Calculated properties

mBEEF gives a Zn-for-Pd substitution (Zn_Pd) (site 4 of 4) in RhPt4Pd7 (space group P-3m1) (14.3% Zn doping) a DOS within ~0.4 eV of EF of 1.307 states/eV per atom.
r²SCAN predicts that Pd8Al15Co (space group F-43m) (remark: doubtful) has a DOS within ~0.4 eV of EF of 0.399 states/eV per atom and a spin polarisation of the electronic states near the Fermi level of -5.80 %.
r²SCAN predicts that Co8Ga (space group I4/mmm) has a DOS within ~0.4 eV of EF of 0.735 states/eV per atom, a spin polarisation of the electronic states near the Fermi level of -62.35 % and a maximum local spin moment of 1.778 μB.
HSE gives a Ge-for-Al substitution (Ge_Al) (next to 6 Ag and 4 Al) in YAg7Al5 (space group C2) (site fraction 1/10) a DOS within ~0.4 eV of EF of 0.250 states/eV per atom.
rev-vdW-DF2 predicts that Ti5Se8 (space group C2/m) has a DOS within ~0.4 eV of EF of 0.704 states/eV per atom.
r2SCAN+D3(BJ)-ATM predicts that TiAu3Zn2 (space group P4/mmm) has a DOS within ~0.4 eV of EF of 0.415 states/eV per atom, a spin polarisation of the electronic states near the Fermi level of 13.87 % and a maximum local spin moment of 0.825 μB.
GGA-PBEsol gives a Cr-for-Ni substitution (Cr_Ni) (6-fold site) in MnNi5Se8 (space group I-4m2) (site fraction 1/10) a DOS within ~0.4 eV of EF of 0.615 states/eV per atom, a spin polarisation of the electronic states near the Fermi level of -13.21 %, a total spin moment ms of the cell of 5.85 μB and a maximum local spin moment of 2.892 μB.
r²SCAN gives a Na-for-Hf substitution (Na_Hf) in HfTe3 (hafnium tritelluride) (space group P2_1/m) (site fraction 1/8) a DOS within ~0.4 eV of EF of 0.339 states/eV per atom.
r2SCAN+SOC gives a neutral Ge-site vacancy (V_Ge) (site 3 of 6) in Sn3Ge7Si2 (space group C2) (36 atoms per supercell) a DOS within ~0.4 eV of EF of 0.172 states/eV per atom.
r2SCAN+rVV10 predicts that Cr4GeSe8 (space group F-43m) has a DOS within ~0.4 eV of EF of 0.286 states/eV per atom, a spin polarisation of the electronic states near the Fermi level of 68.38 % and a maximum local spin moment of 3.008 μB.
GGA-PBEsol predicts that a Ni-for-Cu substitution (Ni_Cu) in Pt2CuAl (space group P4/mmm) (site fraction 1/8) has a DOS within ~0.4 eV of EF of 0.313 states/eV per atom.
GGA-PBEsol predicts that a C-for-N substitution (C_N) (next to 3 Ga and 1 In) in InGa3N3As (space group Cm) (site fraction 1/12) has a DOS within ~0.4 eV of EF of 0.096 states/eV per atom.
HISS predicts that a Mn-for-Mo substitution (Mn_Mo) in TiMoNi2Al4 (space group Pmm2) (site fraction 1/4) has a DOS within ~0.4 eV of EF of 0.293 states/eV per atom, a spin polarisation of the electronic states near the Fermi level of 13.30 %, a total spin moment ms of the cell of 7.952 μB and a maximum local spin moment of 4.054 μB.
r²SCAN predicts that Pb substituting for Mg in MgLaYAg (space group P4mm) (1 in 8) has a DOS within ~0.4 eV of EF of 0.937 states/eV per atom.
LDA gives a neutral S-on-Ti antisite in TiCu3S4 (space group I-42m) (32-atom cell) a DOS within ~0.4 eV of EF of 0.619 states/eV per atom.
rVV10 predicts that SnGeTe2 (space group Cmcm) (remark: doubtful: it relaxed to a cell whose proportions differ from the given one's by over 8%) has a DOS within ~0.4 eV of EF of 0.251 states/eV per atom and a ΔE_mix vs. I4/mmm GeTe and I4/mmm SnTe of 7.641 meV atom⁻¹.